formula	space group	case	theory	remark	result
rock-salt ScBi	Fm-3m	r2SCAN structure	r2SCAN with spin–orbit coupling + Boltzmann transport with a constant mean free path	the same calculation in r2SCAN missed its lab check; without dispersion, so weakly bound layers or chains may lie too far apart; the mean Hall coefficient's sign depends on the scattering that is assumed	ordinary weak-field Hall coefficient at 295 K (negative if electron-like) -9.20 ×10⁻¹⁰ m³/C
TaPt3	P21/m	structure optimized with r2SCAN, axes chosen so that c > b > a	PBEsol + Boltzmann transport with a constant relaxation time	the same calculation in r2SCAN missed its lab check on Hall coefficients for a constant mean free path; a component's sign depends on the scattering that is assumed; so anisotropic that a polycrystal's value can lie far from the mean	ordinary weak-field Hall coefficient at 295 K (negative if electron-like) (averaged over directions) -1.05 ×10⁻¹⁰ m³/C
LuRe2	P63/mmc	r2SCAN structure	r2SCAN + Boltzmann transport with a constant mean free path	this method missed its lab check; the mean Hall coefficient's sign depends on the scattering that is assumed; the bands' parts of the mean Hall coefficient nearly cancel, so unequal scattering could change even its sign	ordinary weak-field Hall coefficient at 295 K (negative if electron-like) (field along a) -1.58 ×10⁻¹⁰ m³/C; ordinary weak-field Hall coefficient at 295 K (negative if electron-like) (field along c) 1.40 ×10⁻¹⁰ m³/C; ordinary weak-field Hall coefficient at 295 K (negative if electron-like) (averaged over directions) -0.584 ×10⁻¹⁰ m³/C
LaPtSi2	Cmcm	r2SCAN cell and atomic positions, with b > a > c	PBEsol + Boltzmann transport with a constant relaxation time	the same calculation in r2SCAN missed its lab check on Hall coefficients for a constant mean free path; so anisotropic that a polycrystal's value can lie far from the mean	ordinary weak-field Hall coefficient at 295 K (negative if electron-like) (field along a) 3.41 ×10⁻¹⁰ m³/C; ordinary weak-field Hall coefficient at 295 K (negative if electron-like) (field along b) 1.26 ×10⁻¹⁰ m³/C; ordinary weak-field Hall coefficient at 295 K (negative if electron-like) (field along c) 3.25 ×10⁻¹⁰ m³/C; ordinary weak-field Hall coefficient at 295 K (negative if electron-like) (averaged over directions) 2.64 ×10⁻¹⁰ m³/C
lanthanum nickel carbide	Amm2	cell setting with a < b < c	r2SCAN + Boltzmann transport with electron-phonon scattering	this method missed its lab check on Hall coefficients for a constant mean free path; so anisotropic that a polycrystal's value can lie far from the mean; the phonons aren't converged	ordinary weak-field Hall coefficient at 295 K (negative if electron-like) (field along a) 11.6 ×10⁻¹⁰ m³/C; ordinary weak-field Hall coefficient at 295 K (negative if electron-like) (field along b) -0.760 ×10⁻¹⁰ m³/C; ordinary weak-field Hall coefficient at 295 K (negative if electron-like) (field along c) -0.240 ×10⁻¹⁰ m³/C; ordinary weak-field Hall coefficient at 295 K (negative if electron-like) (averaged over directions) 3.53 ×10⁻¹⁰ m³/C; phonon-limited Hall mobility at 295 K (from the means over directions) 3.9 cm²/(V s)
CaCu2Ge2	I4/mmm	r2SCAN-relaxed structure	HSE06 + Boltzmann transport with a constant relaxation time	the same calculation in r2SCAN missed its lab check on Hall coefficients for a constant mean free path	ordinary weak-field Hall coefficient at 295 K (negative if electron-like) (field along a) 0.317 ×10⁻¹⁰ m³/C; ordinary weak-field Hall coefficient at 295 K (negative if electron-like) (field along c) -0.390 ×10⁻¹⁰ m³/C; ordinary weak-field Hall coefficient at 295 K (negative if electron-like) (averaged over directions) 0.081 ×10⁻¹⁰ m³/C
tantalum dihydride	Fm-3m	r2SCAN-relaxed structure	PBEsol + Boltzmann transport with a constant mean free path	the same calculation in r2SCAN missed its lab check	ordinary weak-field Hall coefficient at 295 K (negative if electron-like) -1.72 ×10⁻¹⁰ m³/C
LiPt2	Fd-3m	r2SCAN structure	PBEsol + Boltzmann transport with a constant relaxation time	the same calculation in r2SCAN missed its lab check on Hall coefficients for a constant mean free path	ordinary weak-field Hall coefficient at 295 K (negative if electron-like) 1.99 ×10⁻¹⁰ m³/C
Mo6SbS8	R-3	r2SCAN-relaxed structure	HSE06 + Boltzmann transport with a constant mean free path	the same calculation in r2SCAN missed its lab check; a component's sign depends on the scattering that is assumed; so anisotropic that a polycrystal's value can lie far from the mean	ordinary weak-field Hall coefficient at 295 K (negative if electron-like) (field along a) 6.08 ×10⁻¹⁰ m³/C; ordinary weak-field Hall coefficient at 295 K (negative if electron-like) (field along c) 5.28 ×10⁻¹⁰ m³/C; ordinary weak-field Hall coefficient at 295 K (negative if electron-like) (averaged over directions) 5.81 ×10⁻¹⁰ m³/C
D019 MoRh3	-	r2SCAN-relaxed structure	r2SCAN with spin–orbit coupling + Boltzmann transport with a constant relaxation time	the same calculation in r2SCAN missed its lab check on Hall coefficients for a constant mean free path	ordinary weak-field Hall coefficient at 295 K (negative if electron-like) (field along a) 3.05 ×10⁻¹⁰ m³/C; ordinary weak-field Hall coefficient at 295 K (negative if electron-like) (field along c) 6.71 ×10⁻¹⁰ m³/C; ordinary weak-field Hall coefficient at 295 K (negative if electron-like) (averaged over directions) 4.27 ×10⁻¹⁰ m³/C
NaCl-type lutetium bismuthide	-	-	r2SCAN + Boltzmann transport with electron-phonon scattering	this method missed its lab check on Hall coefficients for a constant mean free path; without dispersion, so weakly bound layers or chains may lie too far apart	ordinary weak-field Hall coefficient at 295 K (negative if electron-like) 15.2 ×10⁻¹⁰ m³/C; phonon-limited Hall mobility at 295 K 58 cm²/(V s)
Y3Au2	P4/mbm	r2SCAN structure	PBEsol + Boltzmann transport with a constant mean free path	the same calculation in r2SCAN missed its lab check	ordinary weak-field Hall coefficient at 295 K (negative if electron-like) (field along a) -4.01 ×10⁻¹⁰ m³/C; ordinary weak-field Hall coefficient at 295 K (negative if electron-like) (field along c) 14.6 ×10⁻¹⁰ m³/C; ordinary weak-field Hall coefficient at 295 K (negative if electron-like) (averaged over directions) 2.20 ×10⁻¹⁰ m³/C
LaIrAs	I41md	r2SCAN-relaxed structure	HSE06 + Boltzmann transport with a constant mean free path	the same calculation in r2SCAN missed its lab check; a component's sign depends on the scattering that is assumed	ordinary weak-field Hall coefficient at 295 K (negative if electron-like) (field along a) 3.81 ×10⁻¹⁰ m³/C; ordinary weak-field Hall coefficient at 295 K (negative if electron-like) (field along c) 0.630 ×10⁻¹⁰ m³/C; ordinary weak-field Hall coefficient at 295 K (negative if electron-like) (averaged over directions) 2.75 ×10⁻¹⁰ m³/C
ZrAs2	Pnma	r2SCAN structure, axes b < a < c	r2SCAN with spin–orbit coupling + Boltzmann transport with a constant relaxation time	the same calculation in r2SCAN missed its lab check on Hall coefficients for a constant mean free path; the mean Hall coefficient's sign depends on the scattering that is assumed; so anisotropic that a polycrystal's value can lie far from the mean	ordinary weak-field Hall coefficient at 295 K (negative if electron-like) (field along a) 47.6 ×10⁻¹⁰ m³/C; ordinary weak-field Hall coefficient at 295 K (negative if electron-like) (field along b) -32.1 ×10⁻¹⁰ m³/C; ordinary weak-field Hall coefficient at 295 K (negative if electron-like) (field along c) 6.61 ×10⁻¹⁰ m³/C; ordinary weak-field Hall coefficient at 295 K (negative if electron-like) (averaged over directions) 7.38 ×10⁻¹⁰ m³/C
Nb5Ge3B	P63/mcm	r2SCAN-relaxed structure	r2SCAN + Boltzmann transport with a constant relaxation time	this method missed its lab check on Hall coefficients for a constant mean free path; a component's sign depends on the scattering that is assumed	ordinary weak-field Hall coefficient at 295 K (negative if electron-like) (field along a) -5.16 ×10⁻¹⁰ m³/C; ordinary weak-field Hall coefficient at 295 K (negative if electron-like) (field along c) -0.995 ×10⁻¹⁰ m³/C; ordinary weak-field Hall coefficient at 295 K (negative if electron-like) (averaged over directions) -3.77 ×10⁻¹⁰ m³/C
CuAl2-type Zr2Rh	-	r2SCAN-relaxed structure	HSE06 + Boltzmann transport with a constant mean free path	the same calculation in r2SCAN missed its lab check; the lattice has imaginary phonons at 295 K in one or more functionals	ordinary weak-field Hall coefficient at 295 K (negative if electron-like) (field along a) 0.951 ×10⁻¹⁰ m³/C; ordinary weak-field Hall coefficient at 295 K (negative if electron-like) (field along c) -0.443 ×10⁻¹⁰ m³/C; ordinary weak-field Hall coefficient at 295 K (negative if electron-like) (averaged over directions) 0.486 ×10⁻¹⁰ m³/C
anti-CdI2-type dititanium oxide	-	-	PBEsol + Boltzmann transport with electron-phonon scattering	the same calculation in r2SCAN missed its lab check on Hall coefficients for a constant mean free path	ordinary weak-field Hall coefficient at 295 K (negative if electron-like) (field along a) -5.43 ×10⁻¹⁰ m³/C; ordinary weak-field Hall coefficient at 295 K (negative if electron-like) (field along c) -3.14 ×10⁻¹⁰ m³/C; ordinary weak-field Hall coefficient at 295 K (negative if electron-like) (averaged over directions) -4.67 ×10⁻¹⁰ m³/C; phonon-limited Hall mobility at 295 K (from the means over directions) 21 cm²/(V s)
MoPt2	Immm	axes a < b < c	PBEsol + Boltzmann transport with electron-phonon scattering	the same calculation in r2SCAN missed its lab check on Hall coefficients for a constant mean free path; the lattice has imaginary phonons at 295 K in one or more functionals; so anisotropic that a polycrystal's value can lie far from the mean	ordinary weak-field Hall coefficient at 295 K (negative if electron-like) (field along a) 3.17 ×10⁻¹⁰ m³/C; ordinary weak-field Hall coefficient at 295 K (negative if electron-like) (field along b) 2.05 ×10⁻¹⁰ m³/C; ordinary weak-field Hall coefficient at 295 K (negative if electron-like) (field along c) 3.55 ×10⁻¹⁰ m³/C; ordinary weak-field Hall coefficient at 295 K (negative if electron-like) (averaged over directions) 2.92 ×10⁻¹⁰ m³/C; phonon-limited Hall mobility at 295 K (from the means over directions) 21 cm²/(V s)
CaCdGe	P-62m	r2SCAN-relaxed structure	r2SCAN with spin–orbit coupling + Boltzmann transport with a constant relaxation time	the same calculation in r2SCAN missed its lab check on Hall coefficients for a constant mean free path; its Fermi surface is small, so slight doping could change this greatly; a component's sign depends on the scattering that is assumed	ordinary weak-field Hall coefficient at 295 K (negative if electron-like) (field along a) -68.9 ×10⁻¹⁰ m³/C; ordinary weak-field Hall coefficient at 295 K (negative if electron-like) (field along c) -83.1 ×10⁻¹⁰ m³/C; ordinary weak-field Hall coefficient at 295 K (negative if electron-like) (averaged over directions) -73.6 ×10⁻¹⁰ m³/C
Sr3Au2	R-3	r2SCAN structure	r2SCAN + Boltzmann transport with a constant relaxation time	this method missed its lab check on Hall coefficients for a constant mean free path; the mean Hall coefficient's sign depends on the scattering that is assumed	ordinary weak-field Hall coefficient at 295 K (negative if electron-like) (field along a) -2.50 ×10⁻¹⁰ m³/C; ordinary weak-field Hall coefficient at 295 K (negative if electron-like) (field along c) 2.04 ×10⁻¹⁰ m³/C; ordinary weak-field Hall coefficient at 295 K (negative if electron-like) (averaged over directions) -0.983 ×10⁻¹⁰ m³/C
NbBe3	R-3m	r2SCAN-relaxed structure	r2SCAN + Boltzmann transport with a constant relaxation time	this method missed its lab check on Hall coefficients for a constant mean free path	ordinary weak-field Hall coefficient at 295 K (negative if electron-like) (field along a) -0.125 ×10⁻¹⁰ m³/C; ordinary weak-field Hall coefficient at 295 K (negative if electron-like) (field along c) -4.76 ×10⁻¹⁰ m³/C; ordinary weak-field Hall coefficient at 295 K (negative if electron-like) (averaged over directions) -1.67 ×10⁻¹⁰ m³/C
HfAg	P4/nmm	-	PBEsol + Boltzmann transport with electron-phonon scattering	the same calculation in r2SCAN missed its lab check on Hall coefficients for a constant mean free path	ordinary weak-field Hall coefficient at 295 K (negative if electron-like) (field along a) 1.83 ×10⁻¹⁰ m³/C; ordinary weak-field Hall coefficient at 295 K (negative if electron-like) (field along c) 0.395 ×10⁻¹⁰ m³/C; ordinary weak-field Hall coefficient at 295 K (negative if electron-like) (averaged over directions) 1.35 ×10⁻¹⁰ m³/C; phonon-limited Hall mobility at 295 K (from the means over directions) 9.5 cm²/(V s)
face-centered cubic lanthanum	-	r2SCAN-relaxed structure	LAK + Boltzmann transport with a constant relaxation time	the same calculation in r2SCAN missed its lab check on Hall coefficients for a constant mean free path; the structure isn't fully relaxed; the lattice has imaginary phonons at 295 K in one or more functionals	ordinary weak-field Hall coefficient at 295 K (negative if electron-like) -0.342 ×10⁻¹⁰ m³/C
IrCuAl2	Cmme	structure optimized with r2SCAN, axes chosen so that b > c > a	HSE06 + Boltzmann transport with a constant relaxation time	the same calculation in r2SCAN missed its lab check on Hall coefficients for a constant mean free path; a component's sign depends on the scattering that is assumed; so anisotropic that a polycrystal's value can lie far from the mean	ordinary weak-field Hall coefficient at 295 K (negative if electron-like) (field along a) 99.5 ×10⁻¹⁰ m³/C; ordinary weak-field Hall coefficient at 295 K (negative if electron-like) (field along b) 44.7 ×10⁻¹⁰ m³/C; ordinary weak-field Hall coefficient at 295 K (negative if electron-like) (field along c) 44.8 ×10⁻¹⁰ m³/C; ordinary weak-field Hall coefficient at 295 K (negative if electron-like) (averaged over directions) 63.0 ×10⁻¹⁰ m³/C
InTe	Fm-3m	r2SCAN structure	HSE06 + Boltzmann transport with a constant mean free path	the same calculation in r2SCAN missed its lab check; without dispersion, so weakly bound layers or chains may lie too far apart	ordinary weak-field Hall coefficient at 295 K (negative if electron-like) -3.66 ×10⁻¹⁰ m³/C
ZrBi2	Pnnm	r2SCAN cell and atomic positions, with b > a > c	LAK + Boltzmann transport with a constant relaxation time	the same calculation in r2SCAN missed its lab check on Hall coefficients for a constant mean free path; without dispersion, so weakly bound layers or chains may lie too far apart; the mean Hall coefficient's sign depends on the scattering that is assumed; so anisotropic that a polycrystal's value can lie far from the mean	ordinary weak-field Hall coefficient at 295 K (negative if electron-like) (field along a) -10.6 ×10⁻¹⁰ m³/C; ordinary weak-field Hall coefficient at 295 K (negative if electron-like) (field along b) -21.6 ×10⁻¹⁰ m³/C; ordinary weak-field Hall coefficient at 295 K (negative if electron-like) (field along c) -34.6 ×10⁻¹⁰ m³/C; ordinary weak-field Hall coefficient at 295 K (negative if electron-like) (averaged over directions) -22.3 ×10⁻¹⁰ m³/C
Rb3Cu8S6	C2/m	r2SCAN-relaxed structure, b < c < a	HSE06 + Boltzmann transport with a constant mean free path	the same calculation in r2SCAN missed its lab check; so anisotropic that a polycrystal's value can lie far from the mean	ordinary weak-field Hall coefficient at 295 K (negative if electron-like) (averaged over directions) -4.23 ×10⁻¹⁰ m³/C
Zr2NiP	P21/m	geometry optimized at the r²SCAN level, axis convention b < a < c	PBEsol + Boltzmann transport with a constant relaxation time	the same calculation in r2SCAN missed its lab check on Hall coefficients for a constant mean free path; so anisotropic that a polycrystal's value can lie far from the mean	ordinary weak-field Hall coefficient at 295 K (negative if electron-like) (averaged over directions) 1.13 ×10⁻¹⁰ m³/C
Sr3Rh8B6	Fmmm	structure optimized with r2SCAN, axes chosen so that c > b > a	r2SCAN with spin–orbit coupling + Boltzmann transport with a constant mean free path	the same calculation in r2SCAN missed its lab check	ordinary weak-field Hall coefficient at 295 K (negative if electron-like) (field along a) 6.36 ×10⁻¹⁰ m³/C; ordinary weak-field Hall coefficient at 295 K (negative if electron-like) (field along b) 2.29 ×10⁻¹⁰ m³/C; ordinary weak-field Hall coefficient at 295 K (negative if electron-like) (field along c) 4.18 ×10⁻¹⁰ m³/C; ordinary weak-field Hall coefficient at 295 K (negative if electron-like) (averaged over directions) 4.28 ×10⁻¹⁰ m³/C
B2 ZrRu	-	r2SCAN-relaxed structure	r2SCAN with spin–orbit coupling + Boltzmann transport with a constant relaxation time	the same calculation in r2SCAN missed its lab check on Hall coefficients for a constant mean free path	ordinary weak-field Hall coefficient at 295 K (negative if electron-like) 3.39 ×10⁻¹⁰ m³/C
FeSi-type rhenium monosilicide	-	r2SCAN-relaxed structure	r2SCAN with spin–orbit coupling + Boltzmann transport with a constant mean free path	the same calculation in r2SCAN missed its lab check; the mean Hall coefficient's sign depends on the scattering that is assumed	ordinary weak-field Hall coefficient at 295 K (negative if electron-like) 0.264 ×10⁻¹⁰ m³/C
fcc cesium	-	-	PBEsol + Boltzmann transport with electron-phonon scattering	the same calculation in r2SCAN missed its lab check on Hall coefficients for a constant mean free path	ordinary weak-field Hall coefficient at 295 K (negative if electron-like) -5.19 ×10⁻¹⁰ m³/C; phonon-limited Hall mobility at 295 K 22 cm²/(V s)